Cs₂TiI₂Br₄ [I4/mmm]; LDA; mean atomic volume: 32.9 Å^3/atom
Ga₂NSb [Pmc2₁]; HSE06; mean atomic volume: 18.7 Å^3/atom
MgHfN₂ [R3̄m], -1.5% uniaxial strain along [0001]; PET-OMAD-S (machine-learned potential); mean atomic volume: 11.0 Å^3/atom
CaMg₃H₄N₄ [P2]; PBEsol+D3(BJ); mean atomic volume: 9.9 Å^3/atom
Fe3Si4 [I4/mmm]; PET-OMat-S (machine-learned potential); mean atomic volume: 11.1 Å^3/atom
Ta₂Li [P2₁/m], at 10 GPa; PBEsol; mean atomic volume: 15.6 Å^3/atom
PbSnSSe [R3̄m]; HSE06; mean atomic volume: 26.9 Å^3/atom
La2RhPd [Amm2]; HSE06; mean atomic volume: 24.6 Å^3/atom
IrPdCuGa [F4̄3m]; rSCAN; mean atomic volume: 13.5 Å^3/atom
HfV2C2 [R-3m]; r2SCAN; mean atomic volume: 11.6 Å^3/atom
SnGe₄C₇ [P3m1]; r2SCAN; mean atomic volume: 11.7 Å^3/atom
Sb₄SSeTe₄ [Pm]; BEEF-vdW; mean atomic volume: 32.9 Å^3/atom
Ti₂VPd₃Ge₃ [Amm2]; HSE06 (remark: not the ground state; doubtful); mean atomic volume: 15.1 Å^3/atom
LaO2 [Amm2]; r2SCAN; mean atomic volume: 15.4 Å^3/atom
Ir₂InPb [P4/mmm]; MACE-MPA-0 (machine-learned potential); mean atomic volume: 18.3 Å^3/atom
YGaCu₂Te₄ [P2/m]; r2SCAN; mean atomic volume: 27.3 Å^3/atom
CuInSiTe₄ [I4̄]; r2SCAN; mean atomic volume: 31.7 Å^3/atom
Ba₂La₂TeS₃ [Cm]; PBEsol; mean atomic volume: 29.6 Å^3/atom
Sn₆STe₅ [P3̄m1]; r2SCAN; mean atomic volume: 30.9 Å^3/atom
SrPb₄S₅ [Immm]; LDA; mean atomic volume: 25.3 Å^3/atom
NbNiCd [F-43m]; r2SCAN; mean atomic volume: 17.6 Å^3/atom
YCuZn₄ [R3m]; r2SCAN; mean atomic volume: 16.2 Å^3/atom
NaBiSe₂ [R3m]; rSCAN; mean atomic volume: 27.5 Å^3/atom
HgZnTe2 [P-4m2], +1.5% biaxial strain in the (001) plane; PBEsol; mean atomic volume: 31.4 Å^3/atom